Compound  Case  Theory  Remark  Result
θ-phase TaN(0001) with one monolayer of NH occupying the lattice sites of the next N layer  reaction N-Ta(NtBu)(NEt2)2* + H → N-Ta(NtBu)(NEt2)* + HNEt2 (ligand's removal by a hydrogen atom; following N-H* + Ta(NtBu)(NEt2)3 → N-Ta(NtBu)(NEt2)2* + HNEt2; the grafted Ta is bonded to one N of the surface), 0.89 nm² cell  r2SCAN+rVV10  not checked against measurements; its electronic state is in doubt  relative energy of the transition state (zero = separated reactants) -0.19 eV; activation energy of the reverse reaction starting from the adsorbed products 2.93 eV
silicon-rich hydrogenated amorphous silicon nitride (SiN:H) with 13% H (modelled as Si52N56H16)  reaction Si-H + H2 → Si-H + H2 of one molecule with one Si-H bond, at one 1.49 Å bond picked for a low transition state, with the attacked Si bonded to 1 H, 2 N and 1 Si, and the leaving H to 1 Si  r2SCAN+rVV10  barely checked against measurements; the glass is a bond-switching model; other bonds change too; probably about 0.2 eV too low, to judge by coupled cluster on molecules  transition state energy E_TS (referenced to the free gas and pristine glass) 1.80 eV; activation energy relative to the molecule's lowest-energy state next to the bond 1.90 eV
amorphous Si₄₀C₄₄H₆₀ (SiC:H, [H] = 42 at.%)  reaction Si-C + H2S → Si-SH + H-C of one molecule with one Si-C bond, at one 1.86 Å bond picked as typical, with the attacked Si bonded to 1 H and 3 C, and the leaving C to 4 Si at angles of 95°, 104° and 109° to the bond  rev-vdW-DF2 on r2SCAN+rVV10 geometries  barely checked against measurements; the glass is a bond-switching model; probably about 0.2 eV too low, to judge by coupled cluster on molecules  transition state energy E_TS (referenced to the free gas and pristine glass) 3.16 eV; activation energy relative to the molecule's lowest-energy state next to the bond 2.63 eV
a-SrTiO₃  reaction Ti-O + H2 → Ti-H + H-O of one molecule with one Ti-O bond, at one 1.74 Å bond picked as typical, with the attacked Ti bonded to 5 O, and the leaving O to 1 Ti and 3 Sr at angles of 111°, 127° and 142° to the bond  r2SCAN on r2SCAN+rVV10 geometries  barely checked against measurements; a learned potential made the glass; other bonds change too; probably about 0.2 eV too low, to judge by coupled cluster on molecules; the search is unsure in glasses with a metal; reducing the cations instead may be far more favourable; the attacked bond doesn't fully break  transition state energy E_TS (referenced to the free gas and pristine glass) 1.72 eV
β-Si₃N₄(0001) with surface group densities of 6.0 nm⁻² for NH₂ and 6.0 nm⁻² for NH  etch step (*N)2(*NH)Si(OCH3) + HCl(g) → (*N)2(*NH)SiCl + CH3OH(g) (HCl replacing OCH3), 1.50 nm² cell  HSE06-D3(BJ)//r2SCAN+rVV10 with a ωB97M-V cluster correction  r2SCAN+rVV10 missed its lab check on barriers; a higher saddle may lie on the way; the saddle may be that of another motion  transition state energy E_TS referenced to the free reactants 1.41 eV; reverse barrier height measured from the adsorbed product state 1.69 eV
amorphous SiBCN with 8% H (modelled as Si28B24N54C8H10)  reaction Si-C + CH3OH → Si-OCH3 + H-C of one molecule with one Si-C bond, at one 1.82 Å bond picked for a low transition state, with the attacked Si bonded to 3 N and 1 C, and the leaving C to 1 B and 2 Si at angles of 106° and 133° to the bond  r2SCAN on r2SCAN+rVV10 geometries  barely checked against measurements; the glass is a bond-switching model; other bonds change too; this glass's gap and easiest reactions may be those of defects; probably about 0.2 eV too low, to judge by coupled cluster on molecules; the attacked bond doesn't fully break; counted from a lower form of the glass  transition state energy E_TS (referenced to the free gas and pristine glass) 0.36 eV
β-phase Ga₂O₃(010) surface after hydroxylation, with areal densities of 5.8 nm⁻² for terminal OH and 5.8 nm⁻² for bridging OH  reaction O-H* + In(NMe2)3 → O-In(NMe2)2* + HNMe2 (first ligand exchange), 1.37 nm² cell  HSE06-D3(BJ)//r2SCAN+rVV10  r2SCAN+rVV10 missed its lab check on barriers; a barrierless path may exist  relative energy of the transition state (zero = separated reactants) -1.80 eV; activation energy of the reverse reaction starting from the adsorbed products 0.02 eV
hydrogenated amorphous carbon with 36 atomic percent hydrogen (simulated as C₉₆H₅₄)  reaction C=C + NH3 → C(NH2)-CH of one molecule with one C=C bond, at one 1.35 Å bond picked for a low transition state and for a low product, with the attacked C bonded to 1 H and 2 C, and the double bond's other C to 1 H and 2 C at angles of 118° and 126° to the bond  PBE0-D3(BJ) on r2SCAN+rVV10 geometries  barely checked against measurements; the glass is a bond-switching model; probably about 0.2 eV too low, to judge by coupled cluster on molecules  transition state energy E_TS (referenced to the free gas and pristine glass) 1.65 eV; activation energy relative to the molecule's lowest-energy state next to the bond 2.06 eV
a-InGaZnO₄  reaction Ga-O + NH3 → Ga-NH2 + H-O of one molecule with one Ga-O bond, at one 1.84 Å bond picked as typical, with the attacked Ga bonded to 4 O, and the leaving O to 2 Ga and 1 Zn at angles of 115° and 122° to the bond  r2SCAN on r2SCAN+rVV10 geometries  barely checked against measurements; a learned potential made the glass; other bonds change too; probably about 0.2 eV too low, to judge by coupled cluster on molecules; the search is unsure in glasses with a metal; the attacked bond doesn't fully break; includes a lasting rearrangement of the glass  transition state energy E_TS (referenced to the free gas and pristine glass) 2.27 eV
a-GeSe₂  reaction Se-Se + HCl → Se-Cl + H-Se of one molecule with one Se-Se bond, at one 2.4 Å bond picked for a low transition state, with the attacked Se bonded to 1 Ge and 1 Se, and the leaving Se to 1 Ge and 1 Se at an angle of 94° to the bond  PBE0-D3(BJ) on r2SCAN+rVV10 geometries  barely checked against measurements; a learned potential made the glass; probably about 0.2 eV too low, to judge by coupled cluster on molecules; the highest of 2 saddles  transition state energy E_TS (referenced to the free gas and pristine glass) 1.41 eV; activation energy relative to the molecule's lowest-energy state next to the bond 1.34 eV
organosilicate glass (SiCOH) with 25% of its bridges as Si-CH₂-Si (Si₃₂C₁₆O₄₈H₃₂ model)  reaction Si-C + CH3OH → Si-OCH3 + H-C of one molecule with one Si-C bond, at one 1.84 Å bond picked for a low product, with the attacked Si bonded to 3 O and 1 C, and the leaving C to 2 H and 2 Si at angles of 106°, 111° and 117° to the bond  PBE0-D3(BJ) on r2SCAN+rVV10 geometries  barely checked against measurements; the glass is a bond-switching model; probably about 0.2 eV too low, to judge by coupled cluster on molecules  transition state energy E_TS (referenced to the free gas and pristine glass) 1.70 eV; activation energy relative to the molecule's lowest-energy state next to the bond 2.37 eV
densified amorphous SiO2  reaction Si-O + NH3 → Si-NH2 + H-O of one molecule with one Si-O bond, at one 1.64 Å bond picked for a low transition state, with the attacked Si bonded to 4 O, and the leaving O to 2 Si at an angle of 122° to the bond  r2SCAN on r2SCAN+rVV10 geometries  barely checked against measurements; the glass is a bond-switching model; probably about 0.2 eV too low, to judge by coupled cluster on molecules  transition state energy E_TS (referenced to the free gas and pristine glass) 0.79 eV; activation energy relative to the molecule's lowest-energy state next to the bond 0.92 eV
porous organosilicate glass (SiCOH) with two methyl groups to three Si (modelled as Si27C18O45H54)  reaction Si-O + CH3OH → Si-OCH3 + H-O of one molecule with one Si-O bond, at one 1.62 Å bond picked as typical, with the attacked Si bonded to 3 O and 1 C, and the leaving O to 2 Si at an angle of 150° to the bond  r2SCAN on r2SCAN+rVV10 geometries  barely checked against measurements; the glass is a bond-switching model; probably about 0.2 eV too low, to judge by coupled cluster on molecules  transition state energy E_TS (referenced to the free gas and pristine glass) 1.53 eV; activation energy relative to the molecule's lowest-energy state next to the bond 1.72 eV
Si(100)-(2×1), with one Cl on each dimer atom  etch step (*Si)2(*SiCl)Si• + Cl2(g) → (*Si)2(*SiCl)SiCl + Cl(g) (the dangling bond taking Cl from Cl2), 1.18 nm² cell  HSE06-D3(BJ)//r2SCAN+rVV10 with a ωB97M-V cluster correction  r2SCAN+rVV10 missed its lab check on barriers; a higher saddle may lie on the way; its electronic state is in doubt; semilocal DFT tends to lower or remove radicals' barriers; without the halogen atom's spin-orbit coupling  transition state energy E_TS referenced to the free reactants 0.20 eV
a-ZrSiO₄  reaction Si-O + NH3 → Si-NH2 + H-O of one molecule with one Si-O bond, at one 1.68 Å bond picked as typical, with the attacked Si bonded to 4 O, and the leaving O to 2 Si and 1 Zr at angles of 87° and 123° to the bond  rev-vdW-DF2 on r2SCAN+rVV10 geometries  barely checked against measurements; a learned potential made the glass; other bonds change too; probably about 0.2 eV too low, to judge by coupled cluster on molecules; the search is unsure in glasses with a metal; the highest of 3 saddles; a higher saddle may lie on the way  transition state energy E_TS (referenced to the free gas and pristine glass) 2.15 eV
fluorinated (111) surface of cubic bixbyite In₂O₃, 3.4 F atoms/nm²  ligand transfer F* + GaCl3 → Cl* + GaFCl2, which hands Cl to a top In atom (originally bonded to 3 O and 3 F), 1.78 nm² cell  HSE06-D3(BJ)//r2SCAN+rVV10  r2SCAN+rVV10 missed its lab check on barriers; a higher saddle may lie on the way  apparent activation barrier relative to the separated reactants -1.06 eV; E_a,rev (from the adsorbed products) 1.45 eV
organosilicate glass (SiCOH) with CH3/Si = 1/3 (Si₃₀C₁₀O₅₅H₃₀ model)  reaction Si-CH3 + H2S → Si-SH + CH4 of one molecule with one Si-CH3 bond, at one 1.84 Å bond picked as typical, with the attacked Si bonded to 3 O and 1 C, and the leaving C to 3 H and 1 Si at angles of 110°, 111° and 111° to the bond  r2SCAN on r2SCAN+rVV10 geometries  barely checked against measurements; the glass is a bond-switching model; probably about 0.2 eV too low, to judge by coupled cluster on molecules; the saddle has a second imaginary mode  transition state energy E_TS (referenced to the free gas and pristine glass) 2.71 eV; activation energy relative to the molecule's lowest-energy state next to the bond 2.82 eV
amorphous Si₂N₂O with NH₂, OH and NH surface densities of 1.7, 3.4 and 3.4 nm⁻², respectively  etch step (*N)(*O)2Si(NH2) + HCl(g) → (*O)2SiCl(NH2) + *NH (HCl breaking the Si-N back bond), at the Si that starts bonded to O at 1.63, O at 1.64, N at 1.71 and N at 1.72 Å, whose 1.72 Å bond breaks, 1.18 nm² cell  HSE06-D3(BJ)//r2SCAN+rVV10  r2SCAN+rVV10 missed its lab check on barriers; its edge-sharing tetrahedra may be unusually reactive; one patch of a glass that a learned potential made; one site of one small amorphous model; the surface is metastable, as it has a lower form  transition state energy E_TS referenced to the free reactants 0.64 eV; reverse barrier from an intermediate 0.85 eV
low-k organosilicate glass (SiCOH) with a 1:1 CH3:Si ratio (Si₂₂C₂₂O₃₃H₆₆ supercell)  reaction Si-CH3 + HBr → Si-Br + CH4 of one molecule with one Si-CH3 bond, at one 1.84 Å bond picked as typical, with the attacked Si bonded to O at 1.63, O at 1.63, O at 1.63 and C at 1.84 Å, and the leaving C to 3 H and 1 Si at angles of 111°, 111° and 111° to the bond  rev-vdW-DF2 on r2SCAN+rVV10 geometries  barely checked against measurements; the glass is a bond-switching model; probably about 0.2 eV too low, to judge by coupled cluster on molecules  transition state energy E_TS (referenced to the free gas and pristine glass) 1.63 eV; activation energy relative to the molecule's lowest-energy state next to the bond 1.69 eV
hydroxylated rutile SnO2(110), with 4.7 terminal OH and 4.7 bridging OH per nm²  etch step *Sn + *OH + HBr(g) → *Sn-Br + H2O(g) (HBr turning OH into H2O), 1.29 nm² cell  RPBE//r2SCAN+rVV10  not checked against measurements; a higher saddle may lie on the way; a lower path may exist; sensitive to the slab's thickness; the saddle covers only a later part of the step  transition state energy E_TS referenced to the free reactants 0.58 eV
a-TeO₂  reaction Te-O + H2O → Te-OH + H-O of one molecule with one Te-O bond, lowest found in a search over such bonds  rev-vdW-DF2 on r2SCAN+rVV10 geometries  barely checked against measurements; a learned potential made the glass; probably about 0.2 eV too low, to judge by coupled cluster on molecules; the molecule may have easier ways to react; a higher saddle may lie on the way  transition state energy E_TS (referenced to the free gas and pristine glass) 0.03 eV
amorphous Nb2O5  reaction Nb-O + H2 → Nb-H + H-O of one molecule with one Nb-O bond, at one 3.99 Å bond picked for a low transition state, with the attacked Nb bonded to 6 O, and the leaving O to 2 Nb at angles of 55° and 167° to the bond  PBE0-D3(BJ) on r2SCAN+rVV10 geometries  barely checked against measurements; a learned potential made the glass; other bonds change too; probably about 0.2 eV too low, to judge by coupled cluster on molecules; the search is unsure in glasses with a metal; reducing the cations instead may be far more favourable; the attacked bond doesn't fully break; counted from a lower form of the glass  transition state energy E_TS (referenced to the free gas and pristine glass) 0.66 eV
a-La₂Hf₂O₇  reaction Hf-O + NH3 → Hf-NH2 + H-O of one molecule with one Hf-O bond, at one 1.99 Å bond picked for a low product, with the attacked Hf bonded to 5 O, and the leaving O to 2 Hf and 2 La at angles of 95°, 124° and 127° to the bond  r2SCAN+rVV10  barely checked against measurements; a learned potential made the glass; other bonds change too; probably about 0.2 eV too low, to judge by coupled cluster on molecules; the search is unsure in glasses with a metal; the attacked bond doesn't fully break; a higher saddle may lie on the way  transition state energy E_TS (referenced to the free gas and pristine glass) 0.88 eV
otherwise H-covered 3C-SiC(001)-2×1  reaction SiH2(g) + CH3* → CH2(SiH3)* (insertion in a surface bond) at a surface Si atom, a neighbouring Si bears H, 1.52 nm² cell  RPBE//r2SCAN+rVV10  not checked against measurements; a structure isn't fully relaxed  relative energy of the transition state (zero = separated reactants) 0.68 eV
amorphous SiO_x (x = 1.5) in a supercell of composition Si₄₄O₆₆  reaction Si-O + NH3 → Si-NH2 + H-O of one molecule with one Si-O bond, at one 1.61 Å bond picked as typical, with the attacked Si bonded to 4 O, and the leaving O to 2 Si at an angle of 165° to the bond  r2SCAN+rVV10  barely checked against measurements; the glass is a bond-switching model; probably about 0.2 eV too low, to judge by coupled cluster on molecules  transition state energy E_TS (referenced to the free gas and pristine glass) 1.97 eV
amorphous As2Se3  reaction As-Se + H2 → As-H + H-Se of one molecule with one As-Se bond, at one 2.42 Å bond picked as typical, with the attacked As bonded to 3 Se, and the leaving Se to 2 As at an angle of 91° to the bond  r2SCAN+rVV10  barely checked against measurements; a learned potential made the glass; probably about 0.2 eV too low, to judge by coupled cluster on molecules; the attacked bond doesn't fully break  transition state energy E_TS (referenced to the free gas and pristine glass) 1.75 eV; activation energy relative to the molecule's lowest-energy state next to the bond 1.68 eV
a-Ta₃N₅  reaction Ta-N + NH3 → Ta-NH2 + H-N of one molecule with one Ta-N bond, at one 1.97 Å bond picked for a low transition state, with the attacked Ta bonded to 5 N, and the leaving N to 3 Ta at angles of 100° and 135° to the bond  r2SCAN+rVV10  barely checked against measurements; a learned potential made the glass; other bonds change too; probably about 0.2 eV too low, to judge by coupled cluster on molecules; the search is unsure in glasses with a metal; the attacked bond doesn't fully break  transition state energy E_TS (referenced to the free gas and pristine glass) 0.38 eV
amorphous Y2Si2O7  reaction Si-O + HF → Si-F + H-O of one molecule with one Si-O bond, at one 1.57 Å bond picked for a low transition state, with the attacked Si bonded to 4 O, and the leaving O to 1 Si and 2 Y at angles of 125° and 140° to the bond  PBE0-D3(BJ) on r2SCAN+rVV10 geometries  barely checked against measurements; a learned potential made the glass; other bonds change too; probably about 0.2 eV too low, to judge by coupled cluster on molecules; the search is unsure in glasses with a metal; the highest of 2 saddles; the attacked bond doesn't fully break  transition state energy E_TS (referenced to the free gas and pristine glass) 0.10 eV
a-TiSi₂O₆  reaction Si-O + NH3 → Si-NH2 + H-O of one molecule with one Si-O bond, at one 1.64 Å bond picked for a low transition state, with the attacked Si bonded to 4 O, and the leaving O to 1 Si and 1 Ti at an angle of 140° to the bond  PBE0-D3(BJ) on r2SCAN+rVV10 geometries  barely checked against measurements; a learned potential made the glass; probably about 0.2 eV too low, to judge by coupled cluster on molecules; the search is unsure in glasses with a metal  transition state energy E_TS (referenced to the free gas and pristine glass) -0.18 eV
a-Y₂O₃  reaction Y-O + NH3 → Y-NH2 + H-O of one molecule with one Y-O bond, lowest found in a search over such bonds  r2SCAN on r2SCAN+rVV10 geometries  barely checked against measurements; a learned potential made the glass; probably about 0.2 eV too low, to judge by coupled cluster on molecules; the search is unsure in glasses with a metal; the attacked bond doesn't fully break  transition state energy E_TS (referenced to the free gas and pristine glass) 0.14 eV
a-Hf₂Si₂O₅N₂  reaction Si-O + NH3 → Si-NH2 + H-O of one molecule with one Si-O bond, at one 1.59 Å bond picked as typical, with the attacked Si bonded to 4 O, and the leaving O to 1 Si and 1 Hf at an angle of 129° to the bond  r2SCAN on r2SCAN+rVV10 geometries  barely checked against measurements; a learned potential made the glass; probably about 0.2 eV too low, to judge by coupled cluster on molecules; the search is unsure in glasses with a metal; the highest of 2 saddles; a higher saddle may lie on the way  transition state energy E_TS (referenced to the free gas and pristine glass) 3.41 eV
bare a-Al₂O₃  ligand transfer O* + MoF6 → O-MoF5* + F*, which hands F to a top Al atom (originally bonded to 3 O), 1.11 nm² cell  HSE06-D3(BJ)//r2SCAN+rVV10  not checked against measurements; a higher saddle may lie on the way; one patch of a glass that a learned potential made  apparent activation barrier relative to the separated reactants -2.39 eV; energy barrier for the back reaction 0.19 eV